Calculated properties

Q: What does transition-state theory on HSE06-D3(BJ)//r2SCAN+rVV10 give for the etch step (*Si)3Si(OCH3) + HF(g) → (*Si)2SiF(OCH3) + *SiH (HF breaking the Si-Si back bond) on H-terminated Si(111) (one H per surface Si atom) (lateral cell size: 1.15 nm²) (remark: r2SCAN+rVV10 missed its lab check on barriers)?
A: The log₁₀ of the barrier-crossing rate (s⁻¹ per free site) from the gas phase at 25 °C and 1 Torr is -24.7, the log₁₀ of the barrier-crossing rate (s⁻¹ per free site) from the gas phase at 250 °C and 1 Torr is -12.9, the log₁₀ of the barrier-crossing rate (s⁻¹ per free site) from the gas phase at 600 °C and 1 Torr is -6.4, the log10 of the rate constant in s⁻¹ for reaction from the adsorbed state at 25 °C is -21.4, the log10 of the rate constant in s⁻¹ for reaction from the adsorbed state at 250 °C is -6.9 and the log10 of the rate constant in s⁻¹ for reaction from the adsorbed state at 600 °C is 0.9.

Task: estimate the transition-state theory on rev-vdW-DF2//r2SCAN+rVV10 result for the reaction Ge-H* + BCl3 → Ge-Cl* + BHCl2 (ligand's swap with surface hydrogen) on dimerized Ge(100)-(2×1), θ(H) = 1 ML, one H on every dimer atom (1.28 nm² simulation cell) (remark: not checked against measurements).
Answer: log10 r (r in s⁻¹ per free site), from the gas phase at 1 Torr and 100 °C -1.0, log10 r (r in s⁻¹ per free site), from the gas phase at 1 Torr and 200 °C -0.5, log10 r (r in s⁻¹ per free site), from the gas phase at 1 Torr and 300 °C -0.1, log10 r (r in s⁻¹ per free site), from the gas phase at 1 Torr and 400 °C 0.2, log10 of the rate constant in s⁻¹ from the adsorbed state at 100 °C 7.1 and log10 of the rate constant in s⁻¹ from the adsorbed state at 200 °C 8.3

Q: What does transition-state theory on rev-vdW-DF2//r2SCAN+rVV10 give for the etch step H(g) → H (on the site's own Si), with the surface's Si-C parted (the first reaction of H• near the Si-O back bond of (*CH2)2(*O)SiF; CH2 in place of two of the site's O neighbours) on α-cristobalite SiO2(101) with 4.9 single silanols per nm² (1.63 nm² cell) (remark: r2SCAN+rVV10 missed its lab check on barriers; another bond may react more easily; semilocal DFT tends to lower or remove radicals' barriers)?
A: The log₁₀ of the barrier-crossing rate (s⁻¹ per free site) from the gas phase at 25 °C and 1 Torr is -4.5, the log₁₀ of the barrier-crossing rate (s⁻¹ per free site) from the gas phase at 250 °C and 1 Torr is -0.6, the log₁₀ of the barrier-crossing rate (s⁻¹ per free site) from the gas phase at 600 °C and 1 Torr is 1.5 and the log10 of the rate constant in s⁻¹ for reaction from the adsorbed state at 25 °C is 0.4.

Task: estimate the transition-state theory on RPBE//r2SCAN+rVV10 result for the ligand transfer F* + HCOOH → HCOO* + HF, which hands HCOO to a top Zr atom (originally bonded to 5 F and 3 O) on F-covered monoclinic ZrO2(-111), 18.0 F atoms/nm² (in-plane supercell area: 1.33 nm2) (remark: r2SCAN+rVV10 missed its lab check on barriers; the products lie above the transition state; the starting site has a lower form; the surface is metastable, as it has a lower form).
Answer: log10 r (r in s⁻¹ per free site) from the gas phase at 1 Torr, 150 °C -10.0, log10 r (r in s⁻¹ per free site) from the gas phase at 1 Torr, 250 °C -8.1, log10 r (r in s⁻¹ per free site) from the gas phase at 1 Torr, 350 °C -6.7, log10 of the rate constant (s⁻¹) from the adsorbed state at 150 °C 0.6 and log10 of the rate constant (s⁻¹) from the adsorbed state at 250 °C 2.8

Q: What does transition-state theory on r2SCAN+rVV10 give for the etch step (*N)2(*NH)Si(CH3) + HCl(g) → (*N)2(*NH)SiCl + CH4(g) (HCl replacing CH3) on β-Si3N4(0001) surface with 6.0 NH2 groups and 6.0 NH groups per nm² (lateral cell size: 1.50 nm²) (remark: this method missed its lab check on barriers; a higher saddle may lie on the way; the saddle may be that of another motion)?
A: The log₁₀ of the barrier-crossing rate (s⁻¹ per free site) from the gas phase at 250 °C and 1 Torr is -6.2 and the log₁₀ of the barrier-crossing rate (s⁻¹ per free site) from the gas phase at 600 °C and 1 Torr is -2.1.

Q: What does transition-state theory on HSE06-D3(BJ)//r2SCAN+rVV10 give for the ligand transfer F* + B(OCH3)3 → OCH3* + BF(OCH3)2, which hands OCH3 to a top Hf atom (originally bonded to 5 F and 3 O) on F-covered monoclinic HfO2(-111), 18.3 F atoms/nm² (in-plane supercell area: 1.31 nm2) (remark: r2SCAN+rVV10 missed its lab check on barriers; a higher saddle may lie on the way; the barrier may be largely the molecule's release from another site; the starting site has a lower form; the surface is metastable, as it has a lower form)?
A: The log10 r (r in s⁻¹ per free site) from the gas phase at 1 Torr, 150 °C is -1.7, the log10 r (r in s⁻¹ per free site) from the gas phase at 1 Torr, 250 °C is -1.5, the log10 r (r in s⁻¹ per free site) from the gas phase at 1 Torr, 350 °C is -1.3, the log10 of the rate constant (s⁻¹) from the adsorbed state at 150 °C is 3.0, the log10 of the rate constant (s⁻¹) from the adsorbed state at 250 °C is 5.0 and the log10 of the rate constant (s⁻¹) from the adsorbed state at 350 °C is 6.4.

Task: estimate the transition-state theory on rev-vdW-DF2//r2SCAN+rVV10 result for the reaction SiH3CH3(g) → SiH2CH3* + H* (dissociative adsorption) at the two atoms of one dimer (bare Si and bare Si) on otherwise H-covered 3C-SiC(001)-2×1 (1.52 nm² cell) (remark: r2SCAN+rVV10 missed its lab check on barriers).
Answer: log10 r (r in s⁻¹ per free site), from the gas phase at 1 Torr and 1100 °C 3.0, log10 r (r in s⁻¹ per free site), from the gas phase at 1 Torr and 1350 °C 2.9, log10 r (r in s⁻¹ per free site), from the gas phase at 1 Torr and 1600 °C 2.9, log10 of the rate constant in s⁻¹ from the adsorbed state at 1100 °C 11.9, log10 of the rate constant in s⁻¹ from the adsorbed state at 1350 °C 12.0 and log10 of the rate constant in s⁻¹ from the adsorbed state at 1600 °C 12.1

Q: What does transition-state theory on ωB97M-V//r2SCAN+rVV10 give for the reaction O-H* + SnBr4 → O-SnBr3* + HBr (first ligand exchange) on hydroxylated rutile SnO2(110) at terminal and bridging OH coverages of 4.7 and 4.7 per nm² (1.29 nm² simulation cell) (remark: r2SCAN+rVV10 missed its lab check on barriers; a lower path may exist; sensitive to the slab's thickness)?
A: The log10 r (r in s⁻¹ per free site), from the gas phase at 1 Torr and 100 °C is -5.8, the log10 r (r in s⁻¹ per free site), from the gas phase at 1 Torr and 200 °C is -4.6, the log10 r (r in s⁻¹ per free site), from the gas phase at 1 Torr and 300 °C is -3.7, the log10 r (r in s⁻¹ per free site), from the gas phase at 1 Torr and 400 °C is -3.1, the log10 of the rate constant in s⁻¹ from the adsorbed state at 100 °C is -1.0 and the log10 of the rate constant in s⁻¹ from the adsorbed state at 200 °C is 1.9.